r2SCAN run on TiSnO3 in No. 2, point defect Ga_Sn, 1 in 6 finished: substitution energy E_sub = 0.61 eV
PBEsol run on AlAg in No. 123, (100)-oriented surface, 4.3 Å film finished: γ_surf = 1.14 J m⁻²